First-principles data

GGA-PBE gives CoNiSnSi (P4mm) (-0.5% biaxial strain in the (001) plane) a mean Fermi velocity of 3.193 10⁵ m/s.
GGA-PBE gives B2 ZnAu (Pm-3m) (remark: doubtful) a mean Fermi velocity of 14.86 10⁵ m/s.
GGA-PBE gives LiCuF2 (P4/mmm) a mean Fermi velocity of 2.027 10⁵ m/s.
DFT-LDA predicts that AgIn (P3m1) (uniaxial ε_[0001] = +1.6%, ε⊥ = 0) has a mean Fermi velocity of 9.067 10⁵ m/s.
WC predicts that Ag2AuSn (P3m1) has a mean Fermi velocity of 10.29 10⁵ m/s.
LAK gives SnPb3 (Fm-3m) (remark: doubtful) a mean Fermi velocity of 10.84 10⁵ m/s.
GGA-PBEsol gives TiTaGe2 (Cmmm) (pressure: 5 GPa) (remark: doubtful) a mean Fermi velocity of 4.391 10⁵ m/s.
r2SCAN meta-GGA predicts that SnCdS2 (P4/mmm) (remark: doubtful) has a mean Fermi velocity of 7.243 10⁵ m/s.
GGA-PBEsol predicts that fcc In (remark: doubtful) has a mean Fermi velocity of 14.32 10⁵ m/s.
GGA-PBEsol predicts that Zn2SSe (P4/mmm) (remark: doubtful) has a mean Fermi velocity of 3.831 10⁵ m/s.
optB88-vdW gives TaSi (P6_3/mmc) (pressure: 3 GPa) (remark: doubtful) a mean Fermi velocity of 3.772 10⁵ m/s.
TPSS predicts that NiZnIn2 (P-3m1) (remark: doubtful) has a mean Fermi velocity of 8.141 10⁵ m/s.
GGA-PBE predicts that AuBi3 (P4/mmm) (remark: doubtful) has a mean Fermi velocity of 10.87 10⁵ m/s.
DFT-LDA predicts that L12-ordered CuPt3 (remark: doubtful) has a mean Fermi velocity of 4.163 10⁵ m/s.
GGA-PBE gives Ni3Si (Pm-3m) a mean Fermi velocity of 1.618 10⁵ m/s, a Drude plasma energy (mean over directions) of 1.783 eV and a resistivity times mean free path, ρλ (mean over directions) of 25.12 10⁻¹⁶ Ω m².
r2SCAN meta-GGA predicts that Ru3Ir (Pmm2) (remark: doubtful) has a mean Fermi velocity of 5.590 10⁵ m/s.
DFT-LDA predicts that IrPt2 (Immm) (under biaxial strain of +3% in the (001) plane) has a mean Fermi velocity of 3.397 10⁵ m/s.
GGA-PBEsol predicts that TaZrSi2 (R-3m) (under biaxial strain of +1% in the (0001) plane) (remark: doubtful) has a mean Fermi velocity of 5.296 10⁵ m/s.
PBE+SOC predicts that L12 Pd3Pt (Pm-3m) (remark: doubtful) has a mean Fermi velocity of 2.345 10⁵ m/s.
rev-vdW-DF2 predicts that AuInAsCl (P3m1) (remark: doubtful) has a mean Fermi velocity of 3.881 10⁵ m/s.
PBE+D3(BJ) gives Zn2SbBr (P3m1) (fixed Zn2AsBr cell) (remark: doubtful) a mean Fermi velocity of 4.722 10⁵ m/s.
GGA-PBE gives PtCoOSe (R3m) a mean Fermi velocity of 3.144 10⁵ m/s.
GGA-PBEsol predicts that D03-ordered Fe3Al (pressure: 5 GPa) has a mean Fermi velocity of 2.301 10⁵ m/s and a largest spin moment on one atom of 2.260 μB. In experiments on Fe3Al (D03, Fm-3m) at ambient pressure, the ordered moment is 2.14 μB (for Fe, the other Fe site, not Fe1).
GGA-PBEsol gives hcp Co (remark: doubtful) a mean Fermi velocity of 3.522 10⁵ m/s.